First-principles data

1. vacuum-separated ZrO₂ (100) slab containing 6 cation planes and constructed from the non-centrosymmetric orthorhombic structure (space group Pca2_1), polar axis c, 1×2 cell, bare, doped with 1 N for O and 1 F for O per 51 Å² cell, dopants in the second cation layer: r2SCAN+rVV10 (remark: not checked against measurements; the doped film is only metastable) mean number of cations bound to F 3, mean bond length of F 2.290 Å, mean Bader charge of F -0.82 e, mean number of cations bound to N 4, mean bond length of N 2.150 Å, mean Bader charge of N -1.66 e